DFT results

- Al2O3 on Ga-terminated GaSb(001), O atom (bonded to 3 Al at 1.72 to 1.87 Å; 1.8 Å into the amorphous Al2O3 from the interface) in a stack: HSE06 ΔSCF (remark: atoms' shifts narrowly missed their lab check; one small model of the interface) oxygen 1s binding energy minus its average over the interior of the amorphous Al$_2$O$_3$ layer -0.35 eV
- oxygen-transfer redox reaction RuH$_2$(PF$_3$)$_3$(g) + N$_2$O(g) → RuH$_2$(O)(PF$_3$)$_3$(g) + N$_2$(g): transition-state theory with Eckart tunneling on ωB97M-V//ωB97X-D3(BJ) (remark: this method missed its lab check on rates; needs a change of spin, so may be far slower; a far lower saddle may exist) common logarithm of the limiting high-pressure second-order rate constant in cm³/(molecule·s) at 100 °C via the singlet pathway -29.4, common logarithm of the limiting high-pressure second-order rate constant in cm³/(molecule·s) at 200 °C via the singlet pathway -26.0, common logarithm of the limiting high-pressure second-order rate constant in cm³/(molecule·s) at 300 °C via the singlet pathway -23.7, common logarithm of the limiting high-pressure second-order rate constant in cm³/(molecule·s) at 400 °C via the singlet pathway -22.0